First-principles data

| compound | space group | case | theory | remark | energy of substitution [eV] |
|---|---|---|---|---|---|
| Zr$_{2}$BiNaO$_{6}$ | R3 | $\mathrm{Pb_{Bi}}$, 1 in 4 | r²SCAN | - | 1.15 |
| ZnY$_{6}$Te$_{2}$ | P$\bar{6}$2m | $\mathrm{Se_{Te}}$, 1 in 6 | BEEF-vdW | doubtful: it includes the strain energy of another functional's geometry | -0.21 |
| CuSc$_{8}$C$_{4}$ | P$\bar{1}$ | $\mathrm{Hf_{Sc}}$ (site 1 of 2), 1 in 16 | PET-OMat-S (machine-learned potential) | - | -0.22 |
| antiperovskite ZnNi$_{3}$C | - | $\mathrm{Al_{Zn}}$, 1 in 8 | HSE06 | - | -1.12 |
| Sn$_{2}$Co | I4/mcm | $\mathrm{Au_{Co}}$, 1 in 8 | r2SCAN+rVV10 | - | 0.27 |
| A15 Ti3Ir | Pm-3n | Ta substituting for Ti, 1 in 24 | PBEsol | - | 0.08 |
| stannite-type SnHgCu$_{2}$Te$_{4}$ | - | $\mathrm{Na_{Hg}}$, 1 in 4 | WC | doubtful: it includes the strain energy of another functional's geometry | -0.54 |
| Sc2FeIr5B2 | P4/mbm | C substituting for B, 1 in 8 | r²SCAN | - | 2.54 |